DFT results

Crystal, Symmetry, Case, Theory, Remark, Result, observed
Bi2Pd, #139, "(001) biaxial strain, ε = +2.4%", PBE+D3(BJ), -, electronic DOS in a window of about ±0.2 eV centered on the Fermi energy 0.387 states/eV per atom; Fermi velocity averaged over the Fermi surface 8.719 10⁵ m/s; strain energy Es 8.921 meV per atom; mean in-plane stress σ∥ (positive = tensile) 2.461 GPa, -
SrHg2Si2, #44, -, PBEsol, -, electronic DOS in a window of about ±0.2 eV centered on the Fermi energy 0.306 states/eV per atom, -
tungsten diselenide (WSe2), -, "two-dimensional crystal, with the lattice vectors of TiSe2", PBEsol, -, electronic DOS in a window of about ±0.2 eV centered on the Fermi energy 0.393 states/eV per atom, -
TaWNb, #38, -, r2SCAN, -, electronic DOS in a window of about ±0.2 eV centered on the Fermi energy 0.938 states/eV per atom, -
manganese distannide (MnSn2), #140, -0.5% uniaxial deformation along [100], PBE, -, electronic DOS in a window of about ±0.2 eV centered on the Fermi energy 0.548 states/eV per atom; spin polarization around the Fermi energy -26.23 %; largest on-site spin moment 2.334 Bohr magnetons; strain energy Es 0.282 meV per atom; stress along the uniaxial loading direction (positive for tension) -0.746 GPa, "unstrained MnSn2 (tetragonal, I4/mcm): ordered moment = 2.3 μB (for Mn, neutron diffraction)"
Nb3MoO6, #146, -, LDA, -, electronic DOS in a window of about ±0.2 eV centered on the Fermi energy 0.625 states/eV per atom, -
Rb2KVF6, Fm-3m, -, PBEsol, -, electronic DOS in a window of about ±0.2 eV centered on the Fermi energy 0.754 states/eV per atom; spin polarization around the Fermi energy 100 %; largest on-site spin moment 1.842 Bohr magnetons, -
Hf2Ti2VN5, #166, "[11-20] axis strained by -4.5%, remaining dimensions unchanged", PBE, -, electronic DOS in a window of about ±0.2 eV centered on the Fermi energy 0.435 states/eV per atom; strain energy Es 35.45 meV per atom; stress along the uniaxial loading direction (positive for tension) -25.62 GPa, -
PdAuAgSn, #166, -, r2SCAN, -, electronic DOS in a window of about ±0.2 eV centered on the Fermi energy 0.316 states/eV per atom, -
PtCuAl3, #107, -, LDA, -, electronic DOS in a window of about ±0.2 eV centered on the Fermi energy 0.303 states/eV per atom, -
Eu2SrIrO6, #225, -, PBEsol, doubtful, electronic DOS in a window of about ±0.2 eV centered on the Fermi energy 1.537 states/eV per atom; spin polarization around the Fermi energy 51.30 %, -
Ti3Nb3C4, #164, pressure: 10 GPa, TPSS, -, electronic DOS in a window of about ±0.2 eV centered on the Fermi energy 0.407 states/eV per atom, -
HfZrN2, P4/mmm, +2% uniaxial strain along [100], r2SCAN, -, electronic DOS in a window of about ±0.2 eV centered on the Fermi energy 0.303 states/eV per atom; Fermi velocity averaged over the Fermi surface 10.27 10⁵ m/s; strain energy Es 5.020 meV per atom; stress along the uniaxial loading direction (positive for tension) 6.959 GPa, -
titanium nitride (TiN), #225, with the lattice vectors of TiC, RPBE, -, electronic DOS in a window of about ±0.2 eV centered on the Fermi energy 0.476 states/eV per atom; Fermi velocity averaged over the Fermi surface 6.441 10⁵ m/s, -
Cu2ZnSnO4, #164, "(0001) biaxial strain, ε = +0.75%", PBEsol, doubtful, electronic DOS in a window of about ±0.2 eV centered on the Fermi energy 0.454 states/eV per atom, -
GeTi3C3Sn, Pm, -, PBE, doubtful, electronic DOS in a window of about ±0.2 eV centered on the Fermi energy 0.210 states/eV per atom, -
Pt2GaSb, Pmn21, +2.4% biaxial strain in the (001) plane, WC, -, electronic DOS in a window of about ±0.2 eV centered on the Fermi energy 0.289 states/eV per atom; strain energy Es 10.43 meV per atom; mean in-plane stress σ∥ (positive = tensile) 3.704 GPa, -
Li2PbSi, P63/mmc, at 2 GPa, PW91, doubtful, electronic DOS in a window of about ±0.2 eV centered on the Fermi energy 0.353 states/eV per atom, -
RuWCrN3, P3m1, -, LDA, -, electronic DOS in a window of about ±0.2 eV centered on the Fermi energy 0.577 states/eV per atom, -
Si2CGe, #31, "+2.4% shear, axes [001] and [010]", vdW-DF-cx, -, electronic DOS in a window of about ±0.2 eV centered on the Fermi energy 0.128 states/eV per atom, -
cadmium telluride (CdTe), #225, with the lattice vectors of MnTe, PBE, doubtful, electronic DOS in a window of about ±0.2 eV centered on the Fermi energy 0.398 states/eV per atom, -
Fe3CoPt3Ni, P2/m, -, PBEsol, -, electronic DOS in a window of about ±0.2 eV centered on the Fermi energy 0.758 states/eV per atom; spin polarization around the Fermi energy -44.49 %; largest on-site spin moment 2.808 Bohr magnetons, -
Mo3Ir, Pm-3n, -1.5% biaxial strain in the (110) plane, r2SCAN, -, electronic DOS in a window of about ±0.2 eV centered on the Fermi energy 1.121 states/eV per atom; strain energy Es 10.19 meV per atom; mean in-plane stress σ∥ (positive = tensile) -6.897 GPa, -
CoNi3Ge4, #6, -, PBEsol, -, electronic DOS in a window of about ±0.2 eV centered on the Fermi energy 0.332 states/eV per atom, -